Relaxed structures from a DFT study of these cases:
- an O vacancy with 2 N in place of 2 O beside it near the interface of amorphous HfO2 on amorphous SiO2
- an O vacancy near the interface of amorphous HfO2 on amorphous SiO2

They can include metastable forms and reference structures, such as a clean host or a free molecule. Learned potentials proposed many of the starting structures, and made any amorphous part.

A periodic cell (Hf40N2O147Si35, charge -4), relaxed in r2SCAN:
224
Lattice="11 0 0 0 11 0 0 0 24.3671" pbc="T T T"
O 7.005 3.626 0.05
Si 8.013 2.351 0.198
Hf 3.36 10.79 0.16
Hf 8.126 7.241 0.418
O 1.417 3.158 0.505
O 0.862 8.76 0.588
O 7.018 1.226 0.863
Hf 4.353 7.623 0.877
O 9.376 2.7 1.042
O 8.866 5.379 1.04
O 1.657 0.323 1.136
Hf 10.684 4.507 1.086
O 6.236 8.053 1.214
O 9.1 8.854 1.335
Hf 7.282 10.106 1.425
Hf 10.806 10.456 1.43
O 3.981 0.946 1.81
O 3.484 9.297 1.833
O 8.982 0.199 2.006
Hf 2.196 2.055 2.134
O 0.675 5.848 2.229
O 3.493 6.709 2.442
O 4.187 3.413 2.526
Hf 5.686 2.006 2.701
O 0.149 1.314 2.842
O 7.404 3.063 2.882
O 5.84 10.817 2.903
Hf 8.032 5.247 3.026
O 0.208 9.135 2.976
Hf 9.201 1.936 3.128
O 9.815 4.165 3.204
Hf 1.622 7.619 3.172
O 7.538 9.139 3.249
Hf 9.289 8.232 3.314
O 1.436 3.404 3.399
Hf 3.768 10.449 3.467
O 6.079 5.485 3.639
Hf 4.107 5.128 3.675
O 2.524 0.95 3.921
Hf 0.388 4.988 4.314
O 8.149 0.625 4.369
O 10.948 7.102 4.367
O 2.797 8.742 4.398
O 2.217 5.957 4.537
O 8.381 6.637 4.492
O 5.335 1.708 4.608
Hf 6.698 10.058 4.826
Hf 1.13 1.946 5.043
O 10.026 2.298 5.141
O 4.709 10.164 5.193
O 3.886 3.869 5.274
O 9.208 9.103 5.324
O 6.168 8.15 5.432
O 4.521 6.26 5.548
O 0.299 0.123 5.723
O 7.605 4.376 5.683
O 1.29 3.87 5.796
Hf 6.615 6.157 5.756
O 10.194 5.283 6.011
Hf 9.217 0.274 6.051
Hf 4.167 8.338 6.097
Hf 9.816 7.319 6.155
Hf 4.441 2.197 6.343
Hf 2.766 5.139 6.546
O 2.431 1.619 6.6
Hf 9.146 3.585 6.62
O 7.294 10.622 6.683
O 8.424 1.778 7.141
O 8.105 6.85 7.115
O 0.438 8.047 7.137
O 3.098 7.035 7.34
O 2.776 9.719 7.346
Hf 0.824 10.072 7.311
O 4.9 0.517 7.495
O 5.943 2.816 7.576
O 3.458 3.646 7.847
O 9.789 10.326 7.798
O 5.082 8.691 7.877
O 0.013 3.046 7.952
O 1.263 5.494 7.995
O 5.901 5.797 7.988
Hf 6.788 0.96 8.172
O 8.801 4.194 8.535
Hf 1.845 2.282 8.573
O 0.874 0.482 8.759
Hf 1.701 7.377 8.774
Hf 7.813 6.006 8.939
Hf 4.055 10.295 8.907
Hf 5.102 4.025 9.211
Hf 10.882 4.599 9.252
O 9.776 6.461 9.329
Hf 4.916 7.306 9.378
O 3.363 1.227 9.46
O 6.134 10.418 9.548
O 8.414 1.123 9.647
O 0.446 8.935 9.585
O 3.214 8.456 9.651
Hf 10.091 10.834 9.77
N 3.876 5.655 9.895
O 6.961 7.54 9.881
O 5.926 2.214 10.091
O 6.868 4.62 10.189
N 1.409 3.499 10.267
Hf 7.978 2.93 10.549
O 1.07 6.289 10.47
O 9.081 9.265 10.672
O 9.804 3.722 10.937
Hf 10.451 7.651 10.883
Hf 7.071 9.344 10.944
O 10.749 0.908 11.235
O 3.892 10.607 11.246
Hf 4.208 1.761 11.289
Hf 2.682 4.948 11.305
O 5.145 8.36 11.322
Hf 0.292 2.676 11.863
O 9.027 6.65 11.995
Si 4.186 9.347 12.194
O 7.263 10.873 12.166
O 2.447 1.975 12.36
O 7.811 2.432 12.425
O 0.378 7.926 12.595
O 5.372 1.608 12.885
Si 6.929 1.202 13.006
O 0.921 4.35 13.039
O 3.479 5.807 12.998
O 7.259 8.231 13.011
O 2.942 8.705 13.024
Si 8.417 7.116 13.378
O 5.176 9.769 13.457
Si 1.902 1.488 13.828
O 0.368 1.888 13.791
O 2.118 10.917 14.036
Si 0.065 7.66 14.134
Si 6.131 8.675 14.142
O 7.719 5.947 14.264
Si 4.292 6.028 14.338
O 9.465 7.904 14.348
O 9.589 4.157 14.36
O 5.324 7.31 14.4
Si 2.344 9.383 14.376
Si 0.187 4.601 14.454
O 7.359 0.927 14.561
O 5.082 4.633 14.659
O 0.357 6.191 14.714
O 2.806 2.252 14.928
O 0.993 8.709 14.945
Si 8.383 4.815 15.215
O 6.998 9.383 15.329
O 3.398 9.298 15.616
O 3.441 6.303 15.729
Si 7.585 10.873 15.732
O 0.67 3.937 15.861
O 7.207 3.874 15.858
Si 5.585 3.961 16.035
O 9.128 10.947 16.273
Si 3.372 2.055 16.41
O 4.927 2.51 16.372
O 9.141 5.499 16.47
O 3.084 0.554 16.909
O 0.253 1.469 16.873
O 6.736 0.313 17.034
Si 0.851 2.981 17.13
Si 3.325 9.982 17.07
Si 4.174 6.279 17.174
O 5.029 4.889 17.27
O 2.45 2.941 17.417
O 5.31 7.419 17.384
Si 9.946 0.696 17.462
O 4.698 9.874 17.846
Si 8.918 5.771 18.029
O 2.292 9.167 18.012
O 9.091 1.856 18.244
O 7.606 6.628 18.216
Si 6.123 10.439 18.222
O 3.075 6.59 18.325
O 0.112 3.504 18.486
O 10.177 6.588 18.589
Si 6.407 7.588 18.564
O 6.985 9.105 18.558
O 10.332 10.613 18.608
O 8.667 4.387 18.816
Si 9.643 3.14 19.085
Si 2.559 7.956 19.07
O 5.967 0.37 19.506
O 1.187 7.646 19.791
O 5.838 7.15 20.009
Si 10.648 7.267 19.973
Si 9.865 10.247 20.128
O 3.613 8.438 20.211
O 9.831 8.639 20.267
O 8.392 10.831 20.408
Si 6.998 0.574 20.719
O 9.655 2.89 20.688
O 7.182 2.162 20.845
Si 4.695 7.582 21.082
O 10.458 6.199 21.162
O 10.878 10.933 21.173
O 3.914 6.287 21.64
Si 8.358 2.905 21.678
O 6.328 10.955 22.026
O 7.861 4.388 22.057
O 5.432 8.494 22.203
O 0.989 1.864 22.563
O 5.263 4.299 22.617
O 1.059 7.514 22.631
Si 0.42 0.33 22.652
O 2.674 4.064 22.68
Si 3.897 5.152 22.831
Si 10.734 6.521 22.75
O 1.707 10.266 22.899
O 8.566 2.051 23.038
Si 6.189 9.693 23.015
Si 6.724 4.682 23.208
Si 2.102 2.72 23.414
O 9.511 7.312 23.36
O 0.038 5.2 23.623
Si 1.608 8.695 23.558
O 3.278 1.651 23.713
O 6.76 6.19 23.684
O 3.219 8.64 23.793
O 7.554 9.313 23.758
O 10.433 0.03 23.855
O 3.894 5.941 24.223
O 5.307 10.237 24.273

A periodic cell (Hf40N2O147Si35, charge -3, net moment 1 μB), relaxed in r2SCAN:
224
Lattice="11 0 0 0 11 0 0 0 24.3671" pbc="T T T"
O 7.002 3.686 0.014
Si 7.959 2.372 0.17
Hf 8.066 7.32 0.202
Hf 3.343 10.803 0.179
O 1.282 3.215 0.531
O 0.799 8.78 0.56
O 6.99 1.263 0.894
Hf 4.328 7.632 0.889
O 9.288 2.785 1.035
O 1.653 0.321 1.15
Hf 10.58 4.586 1.155
O 6.253 7.987 1.194
O 8.74 5.757 1.441
O 9.039 8.711 1.391
Hf 10.828 10.467 1.397
Hf 7.261 10.083 1.477
O 3.976 0.933 1.827
O 3.482 9.315 1.838
O 8.979 0.15 1.962
Hf 2.207 2.099 2.107
O 0.652 5.855 2.233
O 3.461 6.722 2.442
O 4.161 3.405 2.507
Hf 5.645 1.981 2.696
O 0.134 1.341 2.792
O 7.377 3.029 2.95
O 5.838 10.809 2.908
O 0.219 9.2 2.996
Hf 9.229 1.891 3.113
O 9.838 4.08 3.219
Hf 1.632 7.623 3.211
Hf 7.945 4.994 3.289
O 7.527 9.122 3.277
O 1.492 3.425 3.409
Hf 9.375 8.347 3.432
Hf 3.739 10.457 3.496
O 6.02 5.52 3.618
Hf 4.064 5.121 3.681
O 2.5 0.969 3.897
Hf 0.418 5.017 4.295
O 8.172 0.604 4.35
O 8.393 6.701 4.374
O 10.968 7.139 4.381
O 2.795 8.776 4.423
O 5.312 1.702 4.603
O 2.245 5.978 4.562
Hf 6.698 10.086 4.846
Hf 1.145 1.986 5.05
O 10.025 2.276 5.148
O 4.712 10.182 5.206
O 3.902 3.889 5.28
O 9.237 9.157 5.344
O 7.705 4.432 5.449
O 6.183 8.172 5.457
O 4.521 6.298 5.561
O 0.315 0.146 5.722
O 1.305 3.892 5.804
Hf 6.595 6.221 5.782
O 10.201 5.303 5.989
Hf 9.23 0.315 6.067
Hf 4.157 8.37 6.127
Hf 9.868 7.324 6.173
Hf 4.443 2.218 6.357
O 2.438 1.639 6.607
Hf 9.181 3.607 6.607
Hf 2.77 5.169 6.564
O 7.301 10.659 6.689
O 8.41 1.829 7.128
O 8.122 6.839 7.081
O 0.465 8.097 7.136
Hf 0.844 10.126 7.321
O 3.134 7.053 7.389
O 2.791 9.745 7.351
O 4.907 0.556 7.506
O 5.959 2.863 7.558
O 9.803 10.375 7.806
O 0.007 3.081 7.932
O 3.465 3.67 7.855
O 5.095 8.739 7.881
O 1.258 5.534 7.977
O 5.926 5.822 7.952
Hf 6.793 1 8.183
O 8.806 4.249 8.482
Hf 1.852 2.32 8.589
O 0.886 0.523 8.777
Hf 1.696 7.417 8.782
Hf 7.825 6.048 8.944
Hf 4.067 10.332 8.927
Hf 5.113 4.045 9.221
Hf 10.884 4.637 9.242
O 9.799 6.513 9.278
Hf 4.909 7.338 9.368
O 3.37 1.267 9.464
O 8.42 1.16 9.645
O 0.451 8.974 9.6
O 6.138 10.462 9.554
O 3.212 8.49 9.655
O 6.955 7.593 9.839
Hf 10.102 10.867 9.787
N 3.906 5.673 9.915
O 5.93 2.244 10.089
O 6.888 4.647 10.172
N 1.405 3.54 10.271
O 1.074 6.308 10.447
Hf 7.978 2.947 10.574
O 9.089 9.298 10.685
O 9.797 3.767 10.919
Hf 10.445 7.669 10.875
Hf 7.074 9.372 10.945
O 10.732 0.966 11.241
O 3.895 10.637 11.241
Hf 4.202 1.789 11.308
Hf 2.696 4.984 11.316
O 5.141 8.387 11.297
Hf 0.287 2.731 11.881
O 8.963 6.655 11.88
Si 4.172 9.36 12.178
O 7.262 10.895 12.173
O 2.438 2.012 12.364
O 7.818 2.452 12.444
O 0.376 7.777 12.597
O 5.378 1.631 12.89
Si 6.933 1.218 13.025
O 3.465 5.806 13.038
O 7.243 8.229 12.966
O 2.908 8.712 12.97
O 0.876 4.374 13.1
Si 8.373 7.069 13.29
O 5.159 9.764 13.447
Si 1.887 1.487 13.823
O 0.358 1.901 13.793
O 2.099 10.913 13.988
O 7.668 5.867 14.116
Si 0.04 7.599 14.144
Si 6.132 8.672 14.116
O 9.429 7.805 14.288
Si 2.292 9.374 14.325
Si 4.308 6.022 14.366
O 5.338 7.305 14.383
O 9.597 4.188 14.508
Si 0.197 4.599 14.549
O 7.362 0.934 14.575
O 5.082 4.616 14.672
O 0.379 6.187 14.838
O 2.804 2.205 14.939
O 0.92 8.736 14.885
Si 8.322 4.872 15.218
O 7.016 9.375 15.287
O 3.337 9.243 15.563
Si 7.609 10.852 15.718
O 3.524 6.314 15.793
O 0.697 3.904 15.938
O 7.209 3.865 15.857
Si 5.591 3.907 16.03
O 9.161 10.899 16.232
O 4.982 2.429 16.305
Si 3.431 1.988 16.394
O 8.873 5.769 16.451
O 3.215 0.485 16.91
O 0.317 1.383 16.855
O 6.771 0.252 17.043
Si 3.365 9.904 17.024
Si 0.922 2.888 17.158
Si 4.298 6.226 17.215
O 4.998 4.755 17.302
Si 9.997 0.615 17.428
O 2.521 2.852 17.426
O 5.595 7.193 17.384
O 4.78 9.651 17.707
Si 8.964 5.762 18.047
O 2.324 9.169 18.02
O 9.146 1.756 18.231
Si 6.149 10.309 18.172
O 3.257 6.656 18.378
O 10.326 6.481 18.513
O 7.072 9.03 18.535
O 0.218 3.349 18.553
O 8.783 4.277 18.63
O 10.358 10.524 18.577
O 7.786 6.574 18.725
Si 6.52 7.511 18.672
Si 9.705 3.044 19.053
Si 2.621 7.981 19.09
O 5.919 0.195 19.486
O 1.258 7.581 19.782
Si 10.718 7.197 19.907
O 5.78 7.204 20.068
Si 9.875 10.172 20.092
O 9.892 8.562 20.217
O 3.589 8.52 20.286
O 8.383 10.717 20.386
Si 6.982 0.466 20.661
O 9.625 2.848 20.664
O 7.17 2.056 20.751
O 10.504 6.141 21.114
Si 4.646 7.62 21.134
O 10.854 10.902 21.154
Si 8.302 2.831 21.61
O 3.852 6.32 21.672
O 7.761 4.31 21.941
O 6.318 10.935 22.017
O 5.394 8.484 22.291
Si 0.397 0.334 22.622
O 0.959 1.873 22.558
O 5.179 4.281 22.601
O 1.026 7.508 22.642
O 2.581 4.116 22.728
Si 10.68 6.547 22.688
Si 3.838 5.169 22.843
O 1.693 10.28 22.89
O 8.489 2.031 23.013
Si 6.16 9.709 23.034
Si 6.669 4.652 23.11
O 9.424 7.399 23.161
Si 2.005 2.768 23.456
O 6.791 6.177 23.521
Si 1.577 8.709 23.547
O 10.821 5.279 23.676
O 10.416 0.045 23.837
O 3.191 1.735 23.847
O 3.18 8.649 23.816
O 7.539 9.323 23.766
O 3.909 5.949 24.241
O 5.305 10.249 24.309

A periodic cell (Hf40N2O147Si35, charge +1, net moment 1 μB), relaxed in r2SCAN:
224
Lattice="11 0 0 0 11 0 0 0 24.3671" pbc="T T T"
O 7.002 3.664 0.104
Hf 8.002 7.366 0.101
Si 7.986 2.359 0.169
Hf 3.207 10.746 0.268
O 0.711 8.632 0.454
O 1.126 3.285 0.568
O 7.038 1.221 0.93
Hf 4.3 7.61 0.912
O 9.305 2.812 1.046
Hf 10.585 4.699 1.129
Hf 10.748 10.245 1.221
O 1.491 0.267 1.317
O 8.694 5.781 1.34
O 6.219 8.051 1.254
O 9.009 8.694 1.424
Hf 7.288 10.085 1.51
O 3.928 0.856 1.874
O 3.319 9.258 1.941
O 9.108 0.18 2.001
Hf 2.219 2.16 2.055
O 0.578 6.008 2.316
O 4.226 3.32 2.379
O 3.419 6.716 2.487
Hf 5.679 1.923 2.629
O 7.399 2.971 2.942
O 5.809 10.782 2.913
O 0.286 1.788 3.033
Hf 7.825 4.955 3.032
O 0.217 9.138 2.968
Hf 9.296 1.95 3.095
O 9.813 4.206 3.197
O 1.85 3.769 3.316
Hf 1.687 7.705 3.261
O 7.62 9.268 3.366
Hf 3.858 4.955 3.541
O 5.894 5.455 3.494
Hf 9.375 8.325 3.508
Hf 3.701 10.501 3.533
O 2.591 1.109 3.959
O 8.246 6.68 4.092
Hf 0.379 5.107 4.32
O 8.238 0.665 4.387
O 10.941 7.187 4.543
O 5.421 1.68 4.603
O 2.221 6.08 4.629
O 2.773 8.827 4.563
Hf 6.684 10.25 4.859
Hf 1.131 2.094 4.993
O 9.981 2.446 5.208
O 3.939 3.921 5.293
O 7.566 4.47 5.331
O 4.672 10.278 5.273
Hf 6.614 6.339 5.444
O 6.172 8.312 5.406
O 9.256 9.022 5.442
O 0.271 0.284 5.58
O 4.562 6.385 5.646
O 1.322 3.957 5.76
O 10.132 5.359 5.978
Hf 9.23 0.483 6.133
Hf 4.205 8.442 6.159
Hf 4.456 2.19 6.277
Hf 9.92 7.367 6.432
Hf 8.985 3.76 6.504
Hf 2.848 5.257 6.546
O 2.417 1.575 6.653
O 7.353 10.743 6.725
O 7.983 6.73 7.044
O 0.531 8.403 7.115
O 8.43 1.947 7.235
Hf 1.004 10.445 7.194
O 5.956 2.895 7.505
O 2.815 9.629 7.503
O 4.894 0.626 7.587
O 1.213 5.816 7.731
O 3.436 6.979 7.705
O 10.008 10.541 7.802
O 3.477 3.784 7.901
O 5.195 8.893 7.912
O 0.175 3.151 7.964
Hf 6.824 1.04 8.254
O 8.942 4.427 8.417
O 5.761 5.806 8.466
Hf 1.949 2.419 8.614
Hf 1.754 7.707 8.623
O 1.085 0.569 8.862
O 9.914 6.767 9.039
Hf 10.984 4.759 9.08
Hf 7.877 6.109 9.079
Hf 4.103 10.497 9.074
Hf 5.27 3.941 9.186
Hf 5.002 7.551 9.268
O 3.51 1.482 9.589
O 6.15 10.538 9.589
O 8.497 1.081 9.684
O 7.008 7.798 9.702
O 3.27 8.542 9.764
O 0.521 9.062 9.765
Hf 10.249 10.857 9.826
O 6.084 2.257 10.069
O 7.04 4.585 10.206
O 1.228 6.406 10.183
N 1.499 3.695 10.303
Hf 8.105 2.884 10.633
O 9.904 3.836 10.825
Hf 10.516 7.668 10.823
O 9.194 9.319 10.759
N 3.907 4.157 10.899
Hf 7.159 9.466 10.976
O 10.787 1.014 11.301
O 5.2 8.494 11.28
O 4.065 10.812 11.31
O 8.825 6.584 11.445
Hf 4.138 1.958 11.497
Hf 2.228 5.384 11.736
Hf 0.351 2.793 11.792
Si 4.266 9.476 12.214
O 7.285 10.951 12.223
O 0.703 7.019 12.423
O 2.359 1.883 12.475
O 7.937 2.465 12.496
O 7.293 8.164 12.848
O 5.464 1.765 12.921
O 2.859 9.017 12.863
O 1.054 4.399 13.033
Si 8.383 6.923 12.964
Si 7.003 1.272 13.104
O 3.458 6.166 13.112
O 5.255 9.727 13.503
O 9.634 7.617 13.725
O 7.772 5.732 13.845
Si 1.739 1.459 13.952
O 0.385 2.367 13.967
Si 0.191 7.177 13.973
O 1.389 10.896 13.976
Si 6.301 8.658 14.114
Si 2.094 9.466 14.235
O 9.586 4.014 14.474
Si 4.352 6.152 14.454
O 5.521 7.307 14.497
O 7.418 0.961 14.634
Si 0.221 4.185 14.581
O 4.96 4.645 14.611
O 0.958 8.414 14.64
O 0.337 5.851 14.826
O 2.82 1.859 15.044
Si 8.339 4.831 15.094
O 7.304 9.362 15.168
O 3.15 9.574 15.433
O 7.163 3.89 15.697
Si 7.836 10.835 15.698
Si 5.56 3.898 15.935
O 3.558 6.437 15.855
O 0.701 3.792 16.084
O 9.416 10.946 16.087
O 5.027 2.39 16.201
O 8.814 5.816 16.294
Si 3.519 1.898 16.504
O 0.521 1.289 16.968
Si 3.495 9.906 16.967
O 7.131 0.115 17.115
O 3.363 0.482 17.231
O 4.985 4.705 17.23
O 5.046 9.627 17.214
Si 1.046 2.815 17.312
Si 4.234 6.142 17.31
Si 10.131 0.562 17.42
O 2.656 2.882 17.453
O 5.444 7.146 17.654
Si 8.976 5.743 17.902
O 2.6 9.01 17.952
Si 6.266 10.182 18.085
O 9.274 1.701 18.211
O 8.965 4.219 18.388
O 10.278 6.555 18.401
O 3.122 6.414 18.454
O 10.347 10.405 18.535
O 7.066 8.885 18.633
O 0.354 3.234 18.717
O 7.73 6.369 18.664
Si 6.525 7.372 18.821
Si 9.774 3.008 19.036
Si 2.652 7.851 19.083
O 5.892 0.08 19.373
O 1.203 7.688 19.703
Si 10.681 7.216 19.82
Si 9.836 10.135 20.055
O 9.816 8.531 20.23
O 5.922 7.073 20.289
O 3.663 8.353 20.264
O 8.364 10.728 20.356
Si 6.914 0.4 20.583
O 9.513 2.881 20.635
O 7.069 1.994 20.745
O 10.481 6.132 21.024
O 10.856 10.874 21.095
Si 4.679 7.514 21.213
Si 8.198 2.796 21.578
O 3.841 6.248 21.764
O 6.236 10.844 21.933
O 7.644 4.261 21.972
O 5.322 8.413 22.42
O 1 7.516 22.509
Si 0.359 0.307 22.561
O 0.91 1.851 22.582
Si 10.637 6.571 22.584
O 2.506 4.096 22.799
O 5.104 4.187 22.761
Si 3.786 5.117 22.934
O 1.673 10.277 22.924
O 8.444 2.019 23.005
Si 6.055 9.722 23.045
O 9.372 7.416 23.087
Si 6.606 4.597 23.178
Si 1.868 2.789 23.516
Si 1.552 8.657 23.47
O 6.717 6.132 23.594
O 10.798 5.364 23.662
O 7.452 9.375 23.811
O 10.35 10.972 23.75
O 3.121 8.619 23.88
O 2.984 1.788 24.153
O 3.852 5.914 24.336
O 5.168 10.304 24.286

A periodic cell (Hf40N2O147Si35, charge +2), relaxed in r2SCAN:
224
Lattice="11 0 0 0 11 0 0 0 24.3671" pbc="T T T"
Hf 7.999 7.379 0.095
Si 7.971 2.358 0.201
O 6.99 3.671 0.15
Hf 3.202 10.741 0.263
O 0.717 8.628 0.469
O 1.131 3.291 0.566
O 7.019 1.217 0.947
Hf 4.299 7.609 0.897
O 9.295 2.812 1.069
Hf 10.584 4.691 1.129
Hf 10.738 10.237 1.233
O 1.487 0.257 1.337
O 8.699 5.773 1.308
O 6.216 8.061 1.264
O 8.999 8.685 1.439
Hf 7.27 10.078 1.52
O 3.913 0.846 1.879
O 3.312 9.247 1.935
O 9.094 0.175 2.007
Hf 2.202 2.147 2.05
O 0.555 6 2.338
O 4.188 3.308 2.364
O 3.391 6.705 2.461
Hf 5.656 1.913 2.625
O 7.377 2.96 2.942
O 5.795 10.775 2.92
O 0.26 1.768 3.046
Hf 7.802 4.943 2.962
O 0.198 9.114 2.982
Hf 9.273 1.94 3.099
O 9.779 4.208 3.205
Hf 1.669 7.684 3.245
O 1.8 3.744 3.335
O 7.612 9.269 3.386
Hf 3.829 4.946 3.51
O 5.866 5.451 3.459
Hf 9.354 8.308 3.517
Hf 3.683 10.486 3.524
O 2.593 1.113 3.977
O 8.211 6.654 4.041
Hf 0.345 5.079 4.335
O 8.229 0.66 4.399
O 5.416 1.673 4.601
O 2.187 6.056 4.617
O 10.911 7.158 4.572
O 2.76 8.8 4.557
Hf 6.671 10.247 4.87
Hf 1.113 2.084 4.983
O 9.953 2.477 5.234
O 3.907 3.913 5.252
O 7.508 4.45 5.305
O 4.655 10.258 5.262
Hf 6.573 6.323 5.374
O 6.162 8.3 5.422
O 9.24 8.99 5.468
O 0.24 0.283 5.571
O 4.523 6.38 5.609
O 1.292 3.933 5.801
O 10.121 5.326 6.034
Hf 9.217 0.493 6.144
Hf 4.185 8.43 6.143
Hf 4.415 2.183 6.248
Hf 9.945 7.367 6.441
Hf 8.907 3.778 6.477
Hf 2.827 5.256 6.516
O 2.365 1.508 6.678
O 7.366 10.722 6.739
O 7.977 6.651 6.995
O 0.51 8.45 7.146
O 8.366 1.971 7.198
Hf 1.025 10.507 7.206
O 4.894 0.599 7.528
O 5.899 2.908 7.474
O 2.805 9.613 7.493
O 1.191 5.854 7.735
O 3.413 6.981 7.696
O 3.46 3.743 7.797
O 10.05 10.647 7.845
O 5.177 8.89 7.921
Hf 6.791 1.054 8.23
O 0.205 3.109 8.18
O 5.719 5.793 8.389
O 8.885 4.298 8.537
Hf 2 2.398 8.649
Hf 1.74 7.736 8.639
O 1.179 0.528 8.959
Hf 7.811 6.122 8.984
O 9.866 6.729 9.029
Hf 4.095 10.486 9.027
Hf 5.169 3.947 9.135
Hf 0.058 4.809 9.127
Hf 4.962 7.524 9.249
O 3.651 1.514 9.54
O 8.531 1.177 9.613
O 6.142 10.574 9.595
O 7.006 7.792 9.655
O 3.26 8.551 9.766
O 0.515 9.071 9.796
Hf 10.284 10.945 9.859
O 6.177 2.354 9.997
O 6.956 4.689 10.219
O 1.155 6.415 10.234
Hf 8.211 3.089 10.287
N 2 3.83 10.251
N 3.473 4.192 10.573
O 9.187 9.361 10.707
Hf 10.465 7.673 10.796
O 10.069 3.956 10.876
Hf 7.157 9.457 10.94
O 5.219 8.487 11.224
O 10.711 1.215 11.312
O 4.001 10.8 11.292
Hf 4.186 1.909 11.47
O 8.821 6.649 11.543
Hf 2.027 5.284 11.838
Si 4.251 9.436 12.145
O 7.407 10.987 12.129
O 8.281 2.463 12.339
O 2.559 2.059 12.5
Hf 10.366 2.684 12.511
O 0.573 6.998 12.479
O 5.691 1.915 12.761
O 2.942 8.786 12.83
O 7.251 8.207 12.865
Si 7.18 1.332 12.96
Si 8.349 6.989 13.038
O 0.829 4.261 13.239
O 3.356 5.986 13.162
O 5.238 9.797 13.413
Si 1.896 1.51 13.876
O 7.762 5.764 13.908
O 9.543 7.709 13.869
O 2.092 10.931 13.928
O 0.325 1.82 13.985
Si 0.121 7.379 13.999
Si 6.218 8.703 14.091
Si 2.296 9.387 14.209
O 5.412 7.345 14.403
O 7.579 1.032 14.502
O 9.63 4.08 14.477
Si 4.32 6.108 14.45
O 0.885 8.681 14.507
O 5.042 4.657 14.631
Si 0.214 4.545 14.767
O 2.73 2.245 15.029
O 0.372 6.132 14.981
Si 8.306 4.844 15.141
O 7.189 9.443 15.152
O 3.254 9.2 15.481
O 7.186 3.842 15.721
Si 7.774 10.909 15.654
O 3.553 6.364 15.867
Si 5.569 3.893 15.972
O 0.665 3.857 16.125
O 4.99 2.402 16.226
O 9.321 10.943 16.155
O 8.86 5.763 16.341
Si 3.447 1.96 16.441
O 3.211 0.439 16.865
Si 3.434 9.859 16.946
O 6.943 0.267 16.983
O 0.428 1.338 16.972
Si 0.999 2.826 17.345
O 5.03 4.72 17.267
Si 4.3 6.178 17.305
O 4.942 9.682 17.402
Si 10.067 0.584 17.459
O 2.606 2.83 17.525
O 5.545 7.184 17.509
Si 8.976 5.744 17.965
O 2.499 9.084 18.001
Si 6.247 10.301 18.062
O 9.207 1.716 18.262
O 10.319 6.5 18.423
O 8.869 4.236 18.489
O 3.235 6.52 18.469
O 7.126 9.005 18.492
O 10.331 10.433 18.561
O 0.287 3.278 18.723
O 7.773 6.494 18.665
Si 6.56 7.502 18.724
Si 9.721 3.022 19.086
Si 2.652 7.909 19.112
O 5.945 0.167 19.379
O 1.223 7.63 19.727
Si 10.695 7.193 19.838
Si 9.841 10.127 20.081
O 5.902 7.248 20.176
O 9.834 8.518 20.218
O 3.614 8.428 20.323
O 8.372 10.714 20.414
Si 6.938 0.427 20.62
O 9.531 2.886 20.691
O 7.093 2.018 20.789
O 10.473 6.117 21.043
O 10.869 10.858 21.114
Si 4.686 7.565 21.186
Si 8.214 2.814 21.63
O 3.914 6.241 21.712
O 6.218 10.859 21.943
O 7.67 4.279 22.03
O 5.343 8.411 22.425
O 0.997 7.519 22.515
Si 0.362 0.311 22.577
O 0.912 1.855 22.587
Si 10.638 6.569 22.595
O 2.519 4.1 22.782
O 5.113 4.178 22.773
Si 3.802 5.126 22.899
O 1.674 10.281 22.944
O 8.443 2.019 23.047
O 9.372 7.419 23.09
Si 6.056 9.73 23.051
Si 6.603 4.602 23.215
Si 1.877 2.799 23.509
Si 1.552 8.656 23.477
O 6.695 6.138 23.63
O 10.807 5.366 23.674
O 7.454 9.388 23.818
O 10.354 10.976 23.768
O 3.124 8.622 23.872
O 2.977 1.787 24.161
O 3.839 5.934 24.297
O 5.165 10.3 24.296
